Simulation summary

ZrNiSi (Pnma, No. 62)
functional: r²SCAN
formation energy per atom: -0.94 eV atom⁻¹

ordered AgGa0.5Al0.5Te2 (I-4, No. 82)
functional: r2SCAN+rVV10
formation energy per atom: -0.35 eV atom⁻¹

Ti6Ga2C (P-3m1)
functional: r²SCAN
formation energy per atom: -0.53 eV atom⁻¹

M-erbium tantalate
functional: r²SCAN
formation energy per atom: -3.59 eV atom⁻¹